Calculated properties

G0W0@ωB97X-D3(BJ)//ωB97X-D3(BJ) run on gaseous Si(tBu)Cl3, name: (tert-butyl)trichlorosilane finished: binding energy of occupied level 1, counted from the highest, with levels of like energy grouped = 10.8 eV, binding energy of occupied level 2, counted from the highest, with levels of like energy grouped = 11.7 eV, binding energy of occupied level 3, counted from the highest, with levels of like energy grouped = 12.0 eV, binding energy of occupied level 4, counted from the highest, with levels of like energy grouped = 12.3 eV, binding energy of occupied level 5, counted from the highest, with levels of like energy grouped = 12.7 eV, binding energy of occupied level 6, counted from the highest, with levels of like energy grouped = 13.1 eV
G0W0@ωB97X-D3(BJ)//ωB97X-D3(BJ) run on gaseous SnCl2Br, name: bromodichlorotin (remark: not checked against measurements) finished: binding energy of occupied level 1, counted from the highest, with levels of like energy grouped = 9.6 eV, binding energy of occupied level 2, counted from the highest, with levels of like energy grouped = 11.3 eV, binding energy of occupied level 3, counted from the highest, with levels of like energy grouped = 12.0 eV, binding energy of occupied level 4, counted from the highest, with levels of like energy grouped = 12.2 eV, binding energy of occupied level 5, counted from the highest, with levels of like energy grouped = 12.5 eV, binding energy of occupied level 6, counted from the highest, with levels of like energy grouped = 12.9 eV
G0W0@ωB97X-D3(BJ)//ωB97X-D3(BJ) run on gaseous GaMe2Ph, name: dimethyl(phenyl)gallium finished: binding energy of occupied level 1, counted from the highest, with levels of like energy grouped = 9.1 eV
G0W0@ωB97X-D3(BJ)//ωB97X-D3(BJ) run on gaseous AgO, name: silver monoxide (remark: not checked against measurements) finished: binding energy of occupied level 1, counted from the highest, with levels of like energy grouped = 9.1 eV, binding energy of occupied level 2, counted from the highest, with levels of like energy grouped = 9.3 eV, binding energy of occupied level 3, counted from the highest, with levels of like energy grouped = 10.0 eV, binding energy of occupied level 4, counted from the highest, with levels of like energy grouped = 11.5 eV, binding energy of occupied level 5, counted from the highest, with levels of like energy grouped = 13.2 eV, binding energy of occupied level 6, counted from the highest, with levels of like energy grouped = 13.7 eV
G0W0@ωB97X-D3(BJ)//ωB97X-D3(BJ) run on gaseous TeBr3, name: tellurium tribromide (remark: not checked against measurements) finished: binding energy of occupied level 1, counted from the highest, with levels of like energy grouped = 8.8 eV, binding energy of occupied level 2, counted from the highest, with levels of like energy grouped = 9.9 eV, binding energy of occupied level 3, counted from the highest, with levels of like energy grouped = 10.2 eV, binding energy of occupied level 4, counted from the highest, with levels of like energy grouped = 10.5 eV, binding energy of occupied level 5, counted from the highest, with levels of like energy grouped = 10.7 eV, binding energy of occupied level 6, counted from the highest, with levels of like energy grouped = 10.9 eV
G0W0@ωB97X-D3(BJ)//ωB97X-D3(BJ) run on gaseous CH2FCH2, name: 2-fluoroethyl radical (remark: not checked against measurements) finished: binding energy of occupied level 1, counted from the highest, with levels of like energy grouped = 9.3 eV, binding energy of occupied level 2, counted from the highest, with levels of like energy grouped = 13.2 eV, binding energy of occupied level 3, counted from the highest, with levels of like energy grouped = 13.4 eV, binding energy of occupied level 4, counted from the highest, with levels of like energy grouped = 15.0 eV, binding energy of occupied level 5, counted from the highest, with levels of like energy grouped = 16.3 eV, binding energy of occupied level 6, counted from the highest, with levels of like energy grouped = 16.4 eV
G0W0@ωB97X-D3(BJ)//ωB97X-D3(BJ) run on gaseous B(SiH3)3, name: tris(silyl)borane finished: binding energy of occupied level 1, counted from the highest, with levels of like energy grouped = 10.3 eV, binding energy of occupied level 2, counted from the highest, with levels of like energy grouped = 12.5 eV, binding energy of occupied level 3, counted from the highest, with levels of like energy grouped = 12.9 eV, binding energy of occupied level 4, counted from the highest, with levels of like energy grouped = 14.5 eV, binding energy of occupied level 5, counted from the highest, with levels of like energy grouped = 17.8 eV, binding energy of occupied level 6, counted from the highest, with levels of like energy grouped = 19.2 eV
G0W0@ωB97X-D3(BJ)//ωB97X-D3(BJ) run on gaseous Si(NCO), name: (isocyanato)silicon (remark: not checked against measurements) finished: binding energy of occupied level 1, counted from the highest, with levels of like energy grouped = 7.2 eV, binding energy of occupied level 2, counted from the highest, with levels of like energy grouped = 11.6 eV, binding energy of occupied level 3, counted from the highest, with levels of like energy grouped = 12.0 eV, binding energy of occupied level 4, counted from the highest, with levels of like energy grouped = 12.2 eV, binding energy of occupied level 5, counted from the highest, with levels of like energy grouped = 12.5 eV, binding energy of occupied level 6, counted from the highest, with levels of like energy grouped = 16.3 eV
G0W0@ωB97X-D3(BJ)//ωB97X-D3(BJ) run on gaseous TiCl2(NMe2)2, name: dichlorobis(dimethylamido)titanium (remark: not checked against measurements) finished: binding energy of occupied level 1, counted from the highest, with levels of like energy grouped = 9.0 eV, binding energy of occupied level 2, counted from the highest, with levels of like energy grouped = 9.3 eV, binding energy of occupied level 3, counted from the highest, with levels of like energy grouped = 11.0 eV, binding energy of occupied level 4, counted from the highest, with levels of like energy grouped = 11.4 eV, binding energy of occupied level 5, counted from the highest, with levels of like energy grouped = 11.9 eV, binding energy of occupied level 6, counted from the highest, with levels of like energy grouped = 12.0 eV
G0W0@ωB97X-D3(BJ)//ωB97X-D3(BJ) run on gaseous ZnEt2(SMe2), name: (dimethyl sulfide)diethylzinc finished: binding energy of occupied level 1, counted from the highest, with levels of like energy grouped = 8.3 eV
G0W0@ωB97X-D3(BJ)//ωB97X-D3(BJ) run on gaseous BCl(AsH3), name: (arsine)chloroboron finished: binding energy of occupied level 1, counted from the highest, with levels of like energy grouped = 9.4 eV, binding energy of occupied level 2, counted from the highest, with levels of like energy grouped = 10.6 eV, binding energy of occupied level 3, counted from the highest, with levels of like energy grouped = 13.0 eV, binding energy of occupied level 4, counted from the highest, with levels of like energy grouped = 13.7 eV, binding energy of occupied level 5, counted from the highest, with levels of like energy grouped = 17.2 eV
G0W0@ωB97X-D3(BJ)//ωB97X-D3(BJ) run on gaseous AlMe3(NMe3), name: trimethyl(trimethylamine)aluminium finished: binding energy of occupied level 1, counted from the highest, with levels of like energy grouped = 9.2 eV
G0W0@ωB97X-D3(BJ)//ωB97X-D3(BJ) run on gaseous GaCl3(NH3), name: amminetrichlorogallium finished: binding energy of occupied level 1, counted from the highest, with levels of like energy grouped = 11.3 eV
G0W0@ωB97X-D3(BJ)//ωB97X-D3(BJ) run on gaseous Zr(OMe)4(NH3), name: amminetetramethoxozirconium (remark: not checked against measurements) finished: binding energy of occupied level 1, counted from the highest, with levels of like energy grouped = 9.5 eV, binding energy of occupied level 2, counted from the highest, with levels of like energy grouped = 10.0 eV, binding energy of occupied level 3, counted from the highest, with levels of like energy grouped = 10.3 eV, binding energy of occupied level 4, counted from the highest, with levels of like energy grouped = 10.6 eV, binding energy of occupied level 5, counted from the highest, with levels of like energy grouped = 12.3 eV, binding energy of occupied level 6, counted from the highest, with levels of like energy grouped = 14.3 eV
G0W0@ωB97X-D3(BJ)//ωB97X-D3(BJ) run on gaseous Ti(CH2Ph)Cl3, name: (benzyl)trichlorotitanium (remark: not checked against measurements) finished: binding energy of occupied level 1, counted from the highest, with levels of like energy grouped = 8.7 eV, binding energy of occupied level 2, counted from the highest, with levels of like energy grouped = 9.5 eV, binding energy of occupied level 3, counted from the highest, with levels of like energy grouped = 11.3 eV, binding energy of occupied level 4, counted from the highest, with levels of like energy grouped = 11.5 eV, binding energy of occupied level 5, counted from the highest, with levels of like energy grouped = 11.8 eV, binding energy of occupied level 6, counted from the highest, with levels of like energy grouped = 12.2 eV
G0W0@ωB97X-D3(BJ)//ωB97X-D3(BJ) run on gaseous NiF(dmamp), name: (1-dimethylamino-2-methyl-2-propoxo)fluoronickel (remark: not checked against measurements) finished: binding energy of occupied level 1, counted from the highest, with levels of like energy grouped = 9.1 eV, binding energy of occupied level 2, counted from the highest, with levels of like energy grouped = 9.5 eV, binding energy of occupied level 3, counted from the highest, with levels of like energy grouped = 9.6 eV, binding energy of occupied level 4, counted from the highest, with levels of like energy grouped = 9.7 eV, binding energy of occupied level 5, counted from the highest, with levels of like energy grouped = 10.2 eV, binding energy of occupied level 6, counted from the highest, with levels of like energy grouped = 10.4 eV